Calculated properties

[In(C2H7O7P2)(H2O)4]2+ = [In(C2H6O7P2)(H2O)4]+ + H+ (aqueous), ligand, in any protonation state: 1-hydroxyethane-1,1-diphosphonate / ωB97M-V/SMD//B3LYP-D4 with no outer waters and a literature proton hydration energy (remark: this method missed its lab check; the method's mean absolute error on like measurements is 4.1 log units) / pKa at 25 °C: -6.0 / standard Gibbs energy of reaction at 25 °C: -34.0 kJ/mol
ionization equilibrium [Co(C2HO4)(H2O)5]⁺ ⇌ H⁺ + [Co(C2O4)(H2O)4] + H2O in aqueous media, ligand, in any protonation state: oxalate / ωB97M-V/C-PCM//B3LYP-D4 with no outer waters and a literature proton hydration energy (remark: the same calculation in ωB97M-V/SMD missed its lab check) / pKa at 25 °C: -2.1
ionization equilibrium [VO(C6H5O2)(OH)(H2O)2]⁺ ⇌ H⁺ + [VO(C6H5O2)(OH)2] + H2O in aqueous media, ligand, in any protonation state: catecholate / PBE0-D3(BJ)/SMD//B3LYP-D4 with no outer waters and a literature proton hydration energy (remark: the same calculation in ωB97M-V/SMD missed its lab check; the method's mean absolute error on like measurements is 4.1 log units) / pKa at 25 °C: -6.4
loss of H⁺ from the C3H8NO2⁺ cation to give neutral C3H7NO2 in water, ligand, in any protonation state: L-alaninate / PBE0-D3(BJ)/SMD//B3LYP-D4 with no outer waters and a literature proton hydration energy (remark: the same calculation in ωB97M-V/SMD missed its lab check; the method's mean absolute error on like measurements is 3.8 log units) / pKa at 25 °C: 3.4